DFT results

- Ru5CoMn2 [Pmm2]: r2SCAN mass density 10.62 g cm⁻³, decomposition energy (negative if stable) 134 meV per atom, cohesive energy E_c 5.28 eV atom⁻¹, density of states at the Fermi level 0.85 per eV per atom
- GaMn22B6 [Fm-3m], (111) surface plane: r2SCAN surface energy σ 1.99 J/m^2
- SnP2O7 [R-3]: r2SCAN mean discharge potential against lithium with a lower cut-off of 1.5 V 2.64 V, Li storage capacity down to 1.5 V 481 mAh/g, relative volume change upon reaction with lithium down to 1.5 V 26 %, proportion of total capacity available from complete Sn reduction 76 %
- ZrNb2O5 [R-3]: r2SCAN mass density 5.44 g cm⁻³, decomposition energy (negative if stable) 43 meV per atom, cohesive energy E_c 7.07 eV atom⁻¹
- Ti2NiB3 [Cmcm]: r2SCAN elastic shear modulus 192 GPa, modulus of elasticity in tension 455 GPa
- MnCoF6 [C2/c]: r²SCAN+U max. AM spin splitting 0.23 eV, avg. altermagnetic splitting ΔE_avg 0.055 eV, altermagnetic (AM) stabilisation energy ΔE = min(E_non-AM) − min(E_AM) 1.0 meV per magnetic atom
- InRu2Sb5 [C2/m]: r²SCAN+rVV10 magnetic moment per atom 0.00 Bohr magnetons per atom
- Sr2C2S [R-3m]: HSE06 calculated E_gap 3.77 eV